First-principles data

V2B3 in Cmcm, dilute Dy solute by r2SCAN meta-GGA → Dy solution energy E_sol 1.31 eV, dysprosium solution energy E_sol at saturation 3.11 eV, relaxation volume of the Dy solute 11.6 Å³
trigonal Hf6CN2 in P-31m, dilute Dy solute by r2SCAN meta-GGA → Dy solution energy E_sol 0.79 eV, dysprosium solution energy E_sol at saturation 0.93 eV, relaxation volume of the Dy solute 5.2 Å³